According to PBEsol on HSE06 geometries, interstitial C (charge +2; 4.2 Å into the 4H-SiC from the interface at the Si face (0001) of 4H-SiC; nearest its centre are C at 0.0 Å, C at 1.2 Å and Si at 1.9 Å) in a stack of SiO2 on the {0001} faces of 4H-SiC (remark: atoms' shifts narrowly missed their lab check; one small model of the interface) has a defect-induced initial-state C 1s CLS of a single atom at 1.2 Å from the centre of the defect of 2.48 eV, a defect-induced initial-state Si 2p CLS of a single atom at 1.9 Å from the centre of the defect of 0.89 eV, a defect-induced initial-state Si 2p CLS of a single atom at 2.0 Å from the centre of the defect of 1.46 eV, a defect-induced initial-state Si 2p CLS of a single atom at 2.6 Å from the centre of the defect of 1.33 eV, a defect-induced initial-state Si 2p CLS of a single atom at 2.7 Å from the centre of the defect of 1.23 eV and a defect-induced initial-state C 1s CLS of a single atom at 2.7 Å from the centre of the defect of 0.59 eV.